AuGaTe2 (Ibam, No. 72), sheet, 1 layer
functional: PBEsol+D3
electron band mass: 0.22 m_e

CaB2F8 (C2/m, No. 12)
functional: LDA
electron band mass: 1.06 m_e

Rb3TaS2Se2 (Fmm2, No. 42)
functional: MS0
electron band mass: 1.08 m_e

AlSiS3 (P-31m, No. 162)
functional: r2SCAN
electron band mass: 0.44 m_e

ZrGe2O6 (P-31m, No. 162)
functional: HSEsol
remark: doubtful
electron band mass: 0.83 m_e

Hf2ZrN4 (Cmcm, No. 63)
functional: r2SCAN
remark: doubtful: the gap is so narrow that the bands may be inverted
electron band mass: 0.36 m_e

LiCrBr4 (P2/m, No. 10)
functional: vdW-DF-C09
electron band mass: 0.98 m_e

MoO2Cl2 (Cc), sheet, 2 layers
functional: HISS
electron band mass: 0.83 m_e

Cs2NiCl5 (I4mm)
functional: PBEsol
electron band mass: 1.84 m_e

SnSSe (P6_3mc, No. 186), sheet, 4 layers
functional: LAK
electron band mass: 0.35 m_e

Zn6SiGe2O12 (P1, No. 1)
functional: r²SCAN+D3(BJ)
electron band mass: 0.33 m_e

Sr3CaS4 (P4/mmm, No. 123)
functional: r²SCAN+D3(BJ)-ATM
remark: doubtful
electron band mass: 0.42 m_e

InGa3Se3S (Pm, No. 6)
functional: HSE06+D3
electron band mass: 0.17 m_e

CaMgP2Te5Se (P1, No. 1)
functional: r²SCAN+D3(BJ)
remark: doubtful
electron band mass: 0.59 m_e

Na2AlScTeSe3 (C2/m, No. 12)
functional: HSE06
electron band mass: 0.36 m_e

ScMoO4F (C2/m, No. 12)
functional: HISS
remark: doubtful
electron band mass: 1.54 m_e

BaSbO3 (R-3)
functional: vdW-DF-C09
electron band mass: 0.26 m_e

Rb2SrSnTe4 (I-42m, No. 121)
functional: r²SCAN+SOC
electron band mass: 0.45 m_e

PtTeCl2 (P-1, No. 2), sheet, 2 layers
functional: r²SCAN+rVV10
electron band mass: 0.85 m_e

W2S3Te (Cm, No. 8)
functional: rVV10
electron band mass: 0.52 m_e

Sr2CdBiSb (Cmc2_1, No. 36)
functional: r2SCAN
electron band mass: 0.08 m_e

Cd2Zn8Se7STe2 (C2, No. 5)
functional: PBEsol
electron band mass: 0.08 m_e

Li4ZnN2 (R-3m, No. 166)
functional: PBEsol
electron band mass: 0.63 m_e

FrGaSSe (P-1, No. 2)
functional: HLE16
electron band mass: 1.10 m_e